Calculated properties

We ran ωB97M-V//ωB97X-D3(BJ) on gaseous Si(OtBu) (name: (tert-butoxo)silicon) and found that its Si 3p contribution to the orbital occupied by the extra electron at the optimized anion geometry is 88 %, its O 2p contribution to the orbital occupied by the extra electron at the optimized anion geometry is 8 % and its RMS radius of the excess-electron orbital in the relaxed anion is 2.2 Å.
We ran HSE06 on r2SCAN+rVV10 geometries on zinc blende Al0.83Sc0.17N doped with 4.17% Lu on the cation sites (fully relaxed, single Al38Sc8Lu2N48 SQS) (remark: this method missed its lab check) and found that its calculated bandgap (counting any defect levels) is 4.06 eV.
We ran PBE0-D4//rev-vdW-DF2 on solid Al(iPr-guan)(NMe2)2 (molecular solid, P21/c, 4 f.u. per primitive cell) (remark: the same calculation in rev-vdW-DF2 missed its lab check on differences between like compounds) and found that its sublimation energy excluding zero-point and thermal contributions is 93.8 kJ mol⁻¹, its ΔH_sub(298 K) estimated as ΔE_static − 2RT is 88.9 kJ mol⁻¹ and its D4 dispersion contribution to the static sublimation energy is 101.7 kJ mol⁻¹.
When gaseous NiH(acac)⁻ (doublet, anion of: (acetylacetonato)hydridonickel) is calculated with ωB97X-D3(BJ), the Hirshfeld atomic charge of Ni is -0.19 e, the Hirshfeld charge on the terminal H atom bonded to the central Ni is -0.27 e, the Hirshfeld charge on the acac ligand is -0.54 e, the Hirshfeld spin on Ni is 0.97, the unpaired spin population on the terminal H of the central Ni from Hirshfeld analysis is 0.01 and the Hirshfeld spin population on the acetylacetonato ligand is 0.03.
When dissociative electron attachment to gas-phase InH(NH2)2 yielding H⁻ and In(NH2)2 is calculated with r2SCAN-D4//ωB97X-D3(BJ) (remark: not checked against measurements), the minimum energy thermochemically required for the reaction at 0 K is 2.18 eV.
We ran r²SCAN on an O atom (bonded to 2 In and 2 Ga; 2.62 Å from the defect) at an O vacancy holding one H (charge -1; as H on metal; the missing O was bonded to 2 In and 2 Ga; nearest metals Ga at 1.8 Å, Ga at 2.2 Å, In at 2.3 Å, In at 2.3 Å and Ga at 3.4 Å) in a-InGaZnO (In:Ga:Zn = 4:1:1) (remark: such values missed their lab check; a learned potential made the glass; the structure isn't a minimum in HSE06; it may ionize in a larger cell; metals trap two of the electrons, and in HSE06 such forms are almost never as stable as charge +1) and found that its ¹⁷O C_Q is 2.73 MHz and its EFG tensor asymmetry is 0.33.
When wurtzite Al0.67Sc0.33N with 16.7% Y on the cation sublattice ((0001) film, +1% biaxial strain, one Al24Sc16Y8N48 SQS) is calculated with r2SCAN+rVV10 (remark: this method missed its lab check), the kt^2 is 30.9 %.
When gaseous InMe(vinyl) (name: methyl(vinyl)indium) is calculated with PBE0-D3(BJ)//ωB97X-D3(BJ) (remark: not checked against measurements), the IP_vert is 6.93 eV, the adiabatic ionisation energy is 5.87 eV, the electron affinity (vertical) is 0.84 eV, the adiabatic EA is 1.31 eV and the vertical detachment energy (VDE) of the anion is 1.58 eV.